Calculations on the johachidolite CaAlB3O7 (041) surface with DFT (r2SCAN) yield a surface energy of 1.30 J/m2.
Calculations on the (116) surface of SmTc2Si2 (space group I4/mmm) with DFT (r2SCAN) yield a surface energy of 1.78 J/m2.
Calculations on the (101) facet of Mg3(SO4)2(SeO4) (space group #141) with DFT (r2SCAN) yield a surface energy of 0.44 J/m2.
Calculations on the Zr5C4 (0001) surface (space group #166) with DFT (r2SCAN) yield a surface energy of 1.34 J/m2.
Calculations on the yttrium oxytungstate (010) surface (space group #19) with DFT (r2SCAN) yield a surface energy of 1.09 J/m2.
With r²SCAN+rVV10, we obtain for the (321) surface of La3Pd3Bi4 (space group I-43d) a surface energy of 1.05 J/m2.
With r²SCAN+rVV10, we obtain for the (102) surface of TaVO4 (space group P21212) a surface energy of 1.52 J/m2.
Calculations on the RbBaScWO6 (110) surface (space group #216) with DFT (r2SCAN) yield a surface energy of 1.11 J/m2.
Calculations on the (101) surface of Li2Sr3Al2ON4 (space group P21/c) with DFT (r2SCAN) yield a surface energy of 0.72 J/m2.
Calculations on the HgBe3I6 (02-21) surface (space group #148) with r²SCAN+rVV10 yield a surface energy of 0.20 J/m2.
With DFT (r2SCAN), we obtain for the Zr2CN (10-12) surface (space group #194) a surface energy of 2.10 J/m2.
With DFT (r2SCAN), we obtain for the neodymium tantalate (114) surface (space group #88) a surface energy of 1.12 J/m2.
Calculations on the (010) surface of SrLaZnNbO6 (space group P21) with DFT (r2SCAN) yield a surface energy of 1.17 J/m2.
With DFT (r2SCAN), we obtain for the (131) surface of MgHf2Ti3N6 (space group C2/m) a surface energy of 1.53 J/m2.
With r²SCAN+rVV10, we obtain for the ordered Mg0.25Zn0.75Te (210) surface (space group #215) a surface energy of 0.55 J/m2.
With r²SCAN+U, we obtain for the (111) surface of La2NiHfO6 (space group P21/c) a surface energy of 1.38 J/m2.
Calculations on the TiTaN2 (20-21) surface (space group #187) with DFT (r2SCAN) yield a surface energy of 2.69 J/m2.
Calculations on the D022 VPt3 (114) surface (space group #139) with DFT (r2SCAN) yield a surface energy of 2.14 J/m2.
With r²SCAN+rVV10, we obtain for the RbW3Te3 (12-30) surface (space group #176) a surface energy of 0.33 J/m2.
With DFT (r2SCAN), we obtain for the Sc2Co3Ga (11-23) surface (space group #166) a surface energy of 1.92 J/m2.
With r²SCAN+rVV10, we obtain for the PdRuSbTe3 (010) surface (space group #4) a surface energy of 0.82 J/m2.
Calculations on the titanium dioxide (100) surface (space group #221) with DFT (r2SCAN) yield a surface energy of 0.77 J/m2. In experiments on TiO2 (rutile, P42/mnm), the mean surface energy is 2.2 J/m² (anhydrous surface).
Calculations on the La4CrHfRu2O12 (101) surface (space group #14) with DFT (r2SCAN) (remark: may be polar) yield a surface energy of 1.41 J/m2.
With DFT (r2SCAN), we obtain for the BeHfN2 (01-11) surface (space group #156) (remark: may be polar) a surface energy of 1.44 J/m2.
Calculations on the AlSiNTe2 (11-20) surface (space group #156) with r²SCAN+rVV10 yield a surface energy of 0.35 J/m2.
Calculations on the YHf6N9 (0001) surface (space group #148) with DFT (r2SCAN) (remark: may be polar) yield a surface energy of 2.06 J/m2.
Calculations on the (111) surface of ScTiTaOs4Al (space group P4/mmm) with DFT (r2SCAN) yield a surface energy of 2.98 J/m2.
With r²SCAN+rVV10, we obtain for the (111) surface of HfTi3O8 (space group Cm) a surface energy of 1.17 J/m2.
With DFT (r2SCAN), we obtain for the Os3Si4P3 (321) surface (space group #229) (remark: may be polar) a surface energy of 1.80 J/m2.
With r²SCAN+rVV10, we obtain for the Li3AlSb2 (010) surface (space group #64) a surface energy of 0.51 J/m2.
Calculations on the Nb3N (111) surface (space group #62) with DFT (r2SCAN) yield a surface energy of 2.65 J/m2.
With DFT (r2SCAN), we obtain for the half-Heusler ScPtSb (331) surface (remark: may be polar) a surface energy of 1.49 J/m2.